[r²SCAN on HSE06 geometries] cubic indium oxide, Si–O complex (Si_{In}–O_{i}), charge 0, spin 1/2, on the In site with 6 O at a mean 2.19 Å, about C1 symmetry, nucleus: In with 6 O at 2.07 to 2.28 Å, 2.07 Å from the atom with the most spin (remark: this charge is never the stable one): ¹¹⁵In nuclear quadrupole coupling constant = 154 MHz, Voronoi atomic spin population ρ = -0.005 electrons
[r²SCAN on HSE06 geometries] IGZO (InGaZnO4) (P2/m), Sn–vacancy complex (Sn_{Ga}–v_{Ga}), Ga and Zn ordered in rows, charge -1, spin 1/2, about C1 symmetry, nucleus: In with 6 O at 2.09 to 2.25 Å, 4.81 Å from the atom with the most spin (remark: this charge is never the stable one): ¹¹⁵In nuclear quadrupole coupling constant = 186 MHz, Voronoi atomic spin population ρ = 0.000 electrons